Computed values

Q: What does HSE06 on r2SCAN geometries give for Si3Ge (P-4m2) with a substitutional Tl concentration of 7.5×10²⁰/cm³ (2.08% of Si lattice sites) (ordered alloy host, neutral dopants in a periodic supercell, site with 2 Si and 2 Ge neighbors, lattice fixed at undoped r2SCAN values, C2v site, without spin-orbit coupling) (remark: this method missed its lab check; another form is close in energy, and other methods may prefer it)?
A: The computed band-gap change ΔEg for jellium hole doping of the pure host to the same carrier concentration is -0.022 eV, the optical mass of the pristine host at the same hole density with compensating jellium is 0.343 m₀ and the unscreened plasma frequency ħω_p (undoped host, same hole density, compensating jellium) is 1.74 eV.

Task: estimate the TASK on r2SCAN geometries result for In2O3 (Ia-3) with Hf on 1.56% of the In sites (4.8×10²⁰ cm⁻³) (periodic array of neutral dopants, site beside 6 O, at the undoped r2SCAN lattice, site symmetry 2, no spin-orbit coupling) (remark: the same calculation in HSE06 missed its lab check; another form is close in energy, and other methods may prefer it).
Answer: computed electron-induced band gap change in the pristine host (jellium model, equal carrier density) -0.025 eV, shift of the absorption edge to higher energy in the dopant-free host with the same number of extra electrons in jellium 0.746 eV, optical effective mass m*_opt of the dopant-free host with as many extra electrons and a uniform neutralizing background 0.344 m₀ and bare plasma energy of the jellium-doped host at the same electron density 1.38 eV